[DFT (r2SCAN)] Am₆MoO₁₂ [R3̄]: V/N = 14.6 A^3/atom
[r²SCAN+rVV10] YCl3·6H2O [P2/c]: V/N = 10.7 A^3/atom